DFT results

trigonal Ga$_3$Al$_3$P$_4$N$_2$ in P3m1 by r²SCAN+D4 -> theoretical lowest direct band-gap energy E$_{dir}$ 0.331 eV